Hf₂MgPd₉ (P4/mmm, #123), neutral V_{Pd} (site 2 of 4), 24 atoms per supercell, pure elements as reference; PBEsol; defect formation enthalpy ΔHf 2.21 eV
CoNi₆Sb (P4/mmm, #123), neutral Ni_{Co}, 32 atoms per supercell, pure elements as reference; r2SCAN; defect formation enthalpy ΔHf 0.02 eV
Co₃Ti₅ (P6₃/mcm, #193), neutral Oᵢ, supercell size: 32 atoms, chemical potential limit: Ti-rich; PBEsol; defect formation enthalpy ΔHf -5.86 eV
HfScZr₂ (P4/mmm, #123), neutral Sc_{Hf}, 32 atoms per supercell, pure elements as reference; HSE06 (remark: doubtful: it includes the strain energy of another functional's geometry); defect formation enthalpy ΔHf -0.20 eV
Fe₈NiPt₃ (Pmmm, #47), neutral V_{Ni}, 48 atoms per supercell, pure elements as reference; PBEsol; defect formation enthalpy ΔHf 2.02 eV
Cu₄In₃O₈Sc (P2/m, #10), neutral V_{In} (site 2 of 3), 32 atoms per supercell, pure elements as reference; GAM (remark: doubtful: it includes the strain energy of another functional's geometry); defect formation enthalpy ΔHf 6.21 eV
C₄OTi₅ (R3̄m, #166), neutral V_{C} (site 2 of 2), 40 atoms per supercell, pure elements as reference; PBEsol; defect formation enthalpy ΔHf 0.73 eV
Al₃Au₂In (P4̄m2, #115), neutral Au_{In}, 24 atoms per supercell, pure elements as reference; HSE06 (remark: doubtful: it includes the strain energy of another functional's geometry); defect formation enthalpy ΔHf 0.39 eV
V6GeSb (Pm-3), neutral N interstitial, 32-atom cell, from the pure elements; PET-MAD-S 1.6 (machine-learned potential); defect formation enthalpy ΔHf 0.07 eV
Ge₄IrRh₃ (Pm, #6), neutral V_{Ge} (site 4 of 4), 32 atoms per supercell, pure elements as reference; PET-OMat-S (machine-learned potential); defect formation enthalpy ΔHf 2.84 eV
Hf6C5 (R-3m), neutral Hf interstitial, 33-atom cell, C-rich; PBEsol; defect formation enthalpy ΔHf 4.55 eV
H₆KRhSr (F4̄3m, #216), neutral Hᵢ, 36 atoms per supercell, pure elements as reference; PET-OMat-S+D3(BJ) (machine-learned potential); defect formation enthalpy ΔHf 1.15 eV
Nb₂PdS₂Se₄ (C2/m, #12), neutral V_{Se} (next to 2 Nb and 1 Pd), 27 atoms per supercell, pure elements as reference; rVV10; defect formation enthalpy ΔHf 2.22 eV
Ag₃C₆CdN₆Rb (P312, #149), neutral Cd_{Ag}, 34 atoms per supercell, pure elements as reference; r2SCAN; defect formation enthalpy ΔHf 0.85 eV
Ag₁₂GaSn₃ (P4/mmm, #123), neutral V_{Ag} (site 1 of 5), 32 atoms per supercell, pure elements as reference; PBEsol; defect formation enthalpy ΔHf 0.83 eV
NiIn2Te4 (I-4), neutral Te-on-In antisite (site 1 of 2), 35-atom cell, from the pure elements; LDA (remark: doubtful: it includes the strain energy of another functional's geometry); defect formation enthalpy ΔHf 1.26 eV